Calculated properties

Q: What does HISS give for a Zr–Ga defect pair (Zr(Si)–Ga(Si)) in α-quartz silica (μ_tot(q = +1) = 2 μB, μ_tot(q = 0) = 1 μB, q = 0 in a metastable atomic configuration) (remark: it has rearranged away from the named sites; the same atoms are lower as another defect; such values missed their lab check)?
A: The lattice relaxation energy in charge state 0, starting from the relaxed structure of charge state +1 is 2.70 eV.

Q: What does RPBE//r2SCAN+rVV10 give for the reaction 1/2 F2(g) → F(surface) on initially clean W(100) after adsorption of 10.0 F atoms per nm² (surface unit cell of 0.80 nm²) (remark: r2SCAN+rVV10 missed its lab check; r2SCAN+rVV10's magnetism here may be an artefact)?
A: The mean energy change of the reaction on going from zero to this coverage is -4.27 eV and the mean ΔE_rxn from 7.5 nm⁻² up to this coverage is -4.12 eV.

Task: estimate the harmonic transition-state theory on rev-vdW-DF2 result for the surface reaction RhCl(PF3)2_ads → Rh(PF3)2_ads + Cl_ads on Rh(211) with 11.2 × 10¹⁴ cm⁻² of preadsorbed B (1.78 nm² surface supercell) (remark: this method missed its lab check on clean surfaces' barriers; the surface itself rearranges; a bond is so stretched that an adsorbate may be little more than its pieces; it may split as it lands; only an estimate, as no saddle converged; may be too fast, as any rise to the separated fragments isn't counted).
Answer: log10(k1/s⁻¹), forward step, T = 200 °C 10.3, log10(k1/s⁻¹), forward step, T = 300 °C 10.7 and log10(k1/s⁻¹), forward step, T = 400 °C 11.0

Q: What does RPBE give for one adsorbed Ni atom on an Mo(211) substrate (remark: the same calculation in r2SCAN+rVV10 missed its lab check on barriers)?
A: The adatom migration barrier for hopping in the most favorable direction is 0.382 eV, the adatom migration barrier for hopping in the second most favorable direction is 1.174 eV and the exchange diffusion barrier with a surface atom is 1.458 eV.

Task: estimate the RPBE on rescaled r2SCAN geometries result for a single He atom inserted into amorphous Ta4N5 (mean over cells, most stable site half filled in equilibrium with ideal He gas) (remark: not checked against measurements; a cell of the glass isn't fully settled; a learned potential made the glass).
Answer: log10 of the gas pressure in bar at 25 °C 21.3, log10 of the gas pressure in bar at 100 °C 18.2 and log10 of the gas pressure in bar at 400 °C 12.7

Q: What does PBEsol on HSE06 geometries give for an O vacancy with added S (charge 0; 2.6 Å into the amorphous InGaZnO4 from the interface; nearest its centre are S at 0.0 Å, Ga at 2.2 Å and Zn at 2.3 Å) in a stack of all-amorphous Al2O3-on-InGaZnO4 stack (remark: atoms' shifts narrowly missed their lab check; one small model of the interface)?
A: The defect-induced initial-state Ga 2p core-level shift for one atom 2.2 Å from the defect center is 0.40 eV, the defect-induced initial-state Zn 2p core-level shift for one atom 2.3 Å from the defect center is 0.42 eV, the defect-induced initial-state Ga 2p core-level shift for one atom 2.5 Å from the defect center is 0.26 eV, the defect-induced initial-state Ga 2p core-level shift for one atom 2.6 Å from the defect center is 0.00 eV, the defect-induced initial-state Zn 2p core-level shift for one atom 2.8 Å from the defect center is -0.03 eV and the defect-induced initial-state O 1s core-level shift for one atom 2.8 Å from the defect center is -0.36 eV.

Task: estimate the DFT (PBEsol) result for the open step (edge ∥ [11-2]) on the (111) surface (N termination) of titanium nitride (Fm-3m) (single-layer step from (7 11 9) vicinal with 13.4 Å wide terraces, unreconstructed, termination with the second-lowest edge energy (PBEsol, μ at midpoint of elemental limits), least-coordinated atom N, CN 2, stoichiometric, N with CN = 4 (r ≤ 2.53 Å)).
Answer: atomic shift from the bulk-truncated position perpendicular to the vicinal plane (positive toward the vacuum) -0.21 Å and average bond length change relative to bulk -5.2 %

Task: estimate the rev-vdW-DF2 result for the reaction Ni(tmeda)Cl2* + B* → Ni(tmeda)Cl* + BCl* on Ni(111) (tmeda: tetramethylethylenediamine) (remark: this method puts whole depositions too far uphill).
Answer: reaction energy E_rxn, non-interacting separate adsorbates -1.59 eV

Q: What does DFT (r2SCAN) give for an extra Ba atom in porous organosilicate glass (SiCOH) with two methyl groups to three Si (charge +1, Fermi level at mid-gap, mean over cells' lowest sites) (remark: not checked against measurements; the glass is a bond-switching model)?
A: The solution energy with bulk barium as the reference state is -0.72 eV and the solution energy relative to a free barium atom is -2.73 eV.

Q: What does r2SCAN with HSE06 band edges give for interstitial Co in MgZnO2 (Pmc21) (an ordered alloy) (remark: a lower state may be missing; an unsure finite-size correction; such peaks were too low in GaN)?
A: The luminescence band maximum for radiative capture of a hole by the defect with charge +1 is 0.96 eV.

Task: estimate the B3LYP-D4/C-PCM result for the third transition state in the aqueous cleavage of the Ge-O bond of GeF3-OSiH3 (a cluster model of SiGe's oxide) by acid hydrolysis with H3O⁺ (3 further explicit waters, etchant at 1 mol/L, associative path; at this point: H transfer).
Answer: internuclear distance of the scissile Ge–O bond to the leaving group 1.899 Å and magnitude of the unstable-mode frequency 319 cm^-1

Q: What does CCSD(T)//ωB97X-D3(BJ) give for gaseous Ru(CO)(PMe3) (name: carbonyl(trimethylphosphine)ruthenium) (remark: not checked against measurements; a ground state's spin is unsure)?
A: The vertical ionization energy is 6.29 eV, the adiabatic IE is 6.12 eV and the vertical electron affinity is 0.41 eV.

Q: What does HSE06 ΔSCF on r2SCAN geometries give for an O atom (neighbours Ga at 1.85 Å (which has 4 O), In at 2.11 Å (6 O), In at 2.19 Å (4 O); 2.78 Å from the defect) at interstitial H (charge -1; as H on metal; nearest metals In at 1.8 Å, In at 1.9 Å, In at 3.1 Å, In at 3.3 Å and Ga at 3.4 Å) in amorphous In-Ga-Zn oxide (In:Ga:Zn = 3:1:1) (remark: not checked against measurements; a learned potential made the glass; usually not the lowest form at this charge; without the cell's charged background, about 0.2 eV higher per unit of positive charge)?
A: The O 1s core-level shift (CLS) from the mean O binding energy in the pristine film is -0.25 eV.

Task: estimate the rev-vdW-DF2 result for CHCHCHCHCCH* on Ir(100) (remark: this method missed its lab check).
Answer: formation energy referenced to gas-phase CH4 and H2 3.87 eV

Task: estimate the DFT (r2SCAN) result for a Ga atom (with a share of the trapped electrons; neighbours O at 1.85, 1.90 and 1.94 Å; nearest metal In at 2.61 Å; 1.68 Å from the defect) at an O vacancy (charge 0; the missing O was bonded to 1 In and 2 Ga; nearest metals In at 1.6 Å, Ga at 1.7 Å, Ga at 2.2 Å, Zn at 3.4 Å and Zn at 3.5 Å) in amorphous indium gallium zinc oxide with an atomic ratio of In:Ga:Zn = 2:1:1 (remark: not checked against measurements; a learned potential made the glass; with the core hole its sign may differ).
Answer: initial-state Ga 1s core-level binding energy shift relative to the Ga average in the defect-free film -0.19 eV and Ga 1s binding energy shift in the initial-state approximation, relative to the same atom without the defect 0.27 eV

Q: What does RPBE give for a near-interface C dangling bond backed by three Si, SiO2 on the polar faces of 4H-SiC, model 2 (0.8 Å into the 4H-SiC from interface 2, the C face, (000-1), of 4H-SiC against SiO2, total charge 0, reaction: C• + H2 → C-H + H) (remark: one path at one site in one model; the start is hardly a minimum; the same calculation in HSE06 missed its lab check)?
A: The ΔEIS vs. DB⁰ + H2(g) is 1.32 eV.

Task: estimate the DFT (r2SCAN) result for polar orthorhombic (Pca21) Hf0.25Zr0.75O2 with Ge on 3.12% of the cation sites (stress-free, one quasi-random Zr24Hf7GeO64 cell, uniform polarization reversal with the polar and spacer layers swapping roles) (remark: not checked against measurements).
Answer: E_reversed − E_initial (dopants fixed in place) 0.5 meV per formula unit and Ps along c (ΔP/2) 46.9 μC/cm2

Task: estimate the DD-RSH-CAM result for Ar at an interstitial site in inverse spinel zinc orthostannate (P4122).
Answer: dNN(Ar–O) at q = 0 2.31 Å

Q: What does HSE06 ΔSCF on r2SCAN geometries give for an O atom (neighbours Zn at 2.01 Å (which has 4 O), Zn at 2.03 Å (5 O), Zn at 2.04 Å (3 O), Zn at 2.05 Å (5 O); 3.37 Å from the defect) at an O vacancy with one H 2.4 Å away (charge -1; as H on metal; the missing O was bonded to 1 In and 2 Zn; the metals nearest to the vacant site are Zn at 1.5 Å, Zn at 1.6 Å, In at 2.4 Å, Zn at 2.8 Å and Zn at 2.9 Å) in amorphous indium gallium zinc oxide with an atomic ratio of In:Ga:Zn = 5:1:6 (remark: not checked against measurements; a learned potential made the glass; it may ionize in a larger cell; metals trap two of the electrons, and in HSE06 such forms are almost never as stable as charge +1; without the cell's charged background, about 0.2 eV higher per unit of positive charge)?
A: The O 1s core-level shift (CLS) from the mean O binding energy in the pristine film is -0.62 eV.

Task: estimate the DD-r2SCAN result for a vanadium-for-Y substitution in C-type yttrium oxide (global-minimum configuration found for each charge state) (remark: not checked against measurements).
Answer: Ω_rel for q = +1 with EF at the valence-band maximum -15.0 Å³ and relaxation volume of the defect with charge +1, electron chemical potential at the CBM -10.4 Å³

Q: What does transition-state theory on rev-vdW-DF2 on r2SCAN+rVV10 geometries give for one HCl molecule in amorphous GeS2 (remark: not checked against measurements; a learned potential made the glass; may hold only below about 10^4 Pa; for the intact gas, which may also react with the glass; may be too low, as a cell with no path isn't counted; uncertain by an order of magnitude or more; a real film may be far more permeable; in some cells the top is approximate, as no saddle converged)?
A: The lg P at 25 °C (permeability P in mol/(m·s·Pa), dilute permeant, median over 4 cells) is -22.3.

Task: estimate the r2SCAN+rVV10 result for the noncentrosymmetric orthorhombic Pca2₁ polymorph of ZrO2 ((101) film, +3% biaxial strain, homogeneous switching via the tetragonal phase) (remark: the tetragonal structure is distorted).
Answer: volume per cation site (TS) 34.93 Å³ and theoretical VBM–CBM gap (at the transition state) 4.50 eV

Q: What does DFT (r2SCAN) give for an O atom (neighbours Zn at 1.91 Å (which has 4 O), Zn at 1.93 Å (4 O), Zn at 1.97 Å (4 O), In at 2.27 Å (6 O); 3.56 Å from the defect) at an O vacancy holding one H (charge +1; as H on metal; the missing O was bonded to 1 In and 3 Zn; nearest metals In at 1.8 Å, Zn at 2.1 Å, Zn at 2.2 Å, Zn at 2.2 Å and In at 3.3 Å) in a-In-Zn-O (cation ratio In:Zn = 1:3) (remark: such values missed their lab check; a learned potential made the glass)?
A: The ¹⁷O quadrupolar coupling constant C_Q is 2.27 MHz and the ηQ is 0.73.

Q: What does r2SCAN+rVV10 give for polar orthorhombic (Pca21) HfO2 with La on 6.25% of the cation sites and compensating vacancies on 1.56% of the O sites (clamped to the polar phase's (001) plane at 0% biaxial strain, in its own lowest orientation, one quasi-random Hf30La2O63 cell) (remark: not checked against measurements)?
A: The short lattice constant of the pseudocubic cell is 5.043 Å, the intermediate pseudo-cubic cell parameter is 5.091 Å and the longest pseudocubic lattice constant is 5.263 Å.